Calculations on Sc₄PtAu₂Zn intermetallic (space group R3̄m) with PBEsol yield a D(E) averaged from about 0.4 eV below to about 0.4 eV above EF of 0.732 states/eV per atom.
Calculations on an osmium substitutional on iron in MgHfFe₄ intermetallic (space group F4̄3m) (1 in 16) with PBEsol yield a D(E) averaged from about 0.4 eV below to about 0.4 eV above EF of 0.819 states/eV per atom, a spin polarization P close to the Fermi level of 0.19 %, a M_tot per cell of 21.86 μ_B and a largest on-site spin moment of 1.713 μ_B.
With HSE06+D3(BJ), we obtain for a magnesium substitutional on titanium in 1T-titanium diselenide (1 in 9) a D(E) averaged from about 0.4 eV below to about 0.4 eV above EF of 0.194 states/eV per atom.
Calculations on a neutral vacant gallium site (site 1 of 2) in MgGa₃ intermetallic (space group I4/mmm) (36-atom cell) with r2SCAN+SOC yield a D(E) averaged from about 0.4 eV below to about 0.4 eV above EF of 0.358 states/eV per atom.
Calculations on Ta₂W₃TiC₆ (tantalum tungsten titanium carbide) (space group P4mm) with r2SCAN yield a D(E) averaged from about 0.4 eV below to about 0.4 eV above EF of 0.385 states/eV per atom.
Calculations on L12 TiPt₃ with LDA+U yield a D(E) averaged from about 0.4 eV below to about 0.4 eV above EF of 0.813 states/eV per atom.
Calculations on a neutral vacant tungsten site (site 1 of 4) in Ta₂W₄Mo intermetallic (space group Cm) (28-atom cell) with r2SCAN+SOC yield a D(E) averaged from about 0.4 eV below to about 0.4 eV above EF of 0.551 states/eV per atom.
With r2SCAN+rVV10, we obtain for VGe₂ (vanadium digermanide) (space group P6₂22) a D(E) averaged from about 0.4 eV below to about 0.4 eV above EF of 0.489 states/eV per atom.
With LDA, we obtain for TaMoS2Se2 (space group P3m1) a D(E) averaged from about 0.4 eV below to about 0.4 eV above EF of 0.359 states/eV per atom.
With HSE06, we obtain for NbCoP (niobium cobalt phosphide) (space group P31m) a D(E) averaged from about 0.4 eV below to about 0.4 eV above EF of 0.474 states/eV per atom.
With r2SCAN, we obtain for a neutral vacant magnesium site (14-fold site) in Mg₈YAg₄ intermetallic (space group C2/m) (26-atom cell) a D(E) averaged from about 0.4 eV below to about 0.4 eV above EF of 0.469 states/eV per atom.
Calculations on Mn substituting for Fe in FePt3 (space group P4/mmm) (1 in 8) with HISS yield a D(E) averaged from about 0.4 eV below to about 0.4 eV above EF of 0.339 states/eV per atom, a spin polarization P close to the Fermi level of -10.74 %, a M_tot per cell of 5.897 μ_B and a largest on-site spin moment of 4.560 μ_B.
Calculations on neutral antisite platinum on the bismuth sublattice in PtBiSb (platinum bismuth antimonide) (space group P2₁3) (24-atom cell) with HSE06 yield a D(E) averaged from about 0.4 eV below to about 0.4 eV above EF of 0.252 states/eV per atom.
With r2SCAN-L, we obtain for a tantalum substitutional on titanium in TiPtCu₄ intermetallic (space group F4̄3m) (1 in 4) a D(E) averaged from about 0.4 eV below to about 0.4 eV above EF of 0.481 states/eV per atom.
Calculations on Ag substituting for W in WRh3 (space group P63/mmc) (1 in 6) with r2SCAN+SOC yield a D(E) averaged from about 0.4 eV below to about 0.4 eV above EF of 0.802 states/eV per atom.
Calculations on a scandium substitutional on aluminum in PdAl₂ intermetallic (space group Fm3̄m) (1 in 16) with AM05 yield a D(E) averaged from about 0.4 eV below to about 0.4 eV above EF of 0.415 states/eV per atom.
Calculations on CaLaAuCu intermetallic (space group F4̄3m) with PBEsol yield a D(E) averaged from about 0.4 eV below to about 0.4 eV above EF of 0.666 states/eV per atom.
Calculations on a neutral vacant copper site (site 1 of 6) in Ag₂Cu₃In intermetallic (space group P3m1) (48-atom cell) with r2SCAN yield a D(E) averaged from about 0.4 eV below to about 0.4 eV above EF of 0.306 states/eV per atom.
With HSE06, we obtain for Br substituting for F (site 1 of 2) in Fr2KCdF6 (space group I4/m) (1 in 18) (remark: doubtful: the average over energy may be far from the value at the Fermi level itself, and can even change the other way) a D(E) averaged from about 0.4 eV below to about 0.4 eV above EF of 0.547 states/eV per atom.
Calculations on La₃SnSb₂ (lanthanum tin antimonide) (space group Immm) with PBEsol yield a D(E) averaged from about 0.4 eV below to about 0.4 eV above EF of 0.591 states/eV per atom.
With HSE06, we obtain for TiPdNi4 (space group F-43m) a D(E) averaged from about 0.4 eV below to about 0.4 eV above EF of 0.524 states/eV per atom.
Calculations on La₂Pt₃InSi₄ (lanthanum platinum indium silicide) (space group P4̄m2) with r2SCAN yield a D(E) averaged from about 0.4 eV below to about 0.4 eV above EF of 0.298 states/eV per atom.
Calculations on Mn₂VCo₆Ge₃ (manganese vanadium cobalt germanide) (space group Immm) with r2SCAN yield a D(E) averaged from about 0.4 eV below to about 0.4 eV above EF of 0.304 states/eV per atom, a spin polarization P close to the Fermi level of 91.74 %, a GH of 103.0 GPa, a VRH Young's modulus of 264.7 GPa, a largest on-site spin moment of 3.449 μ_B and a ΔH_mix relative to MnCo₂Ge (Fm3̄m) and VCo₂Ge (Fm3̄m) of -19.02 meV/atom.
With HSE06, we obtain for a scandium substitutional on hafnium (site 2 of 2) in ordered HfAs₀.₅P₀.₅ (space group R3m) (1 in 26) a D(E) averaged from about 0.4 eV below to about 0.4 eV above EF of 0.158 states/eV per atom.